DFT results

ZnSiO3 (space group Pm-3m) by DFT (PBEsol) -> lowest zone-center optical phonon frequency (negative if imaginary) -243.1 cm^-1
NiAuSn (space group I4/mmm), +1.5% uniaxial strain along [100] by r²SCAN+rVV10 -> average volume per atom 17.1 A^3/atom
Cu3Al (space group P4/mmm) by vdW-DF3-opt2 -> average volume per atom 12.1 A^3/atom
InGaSSe2 (space group R3m) by optB88-vdW -> calculated band gap E_g 0.37 eV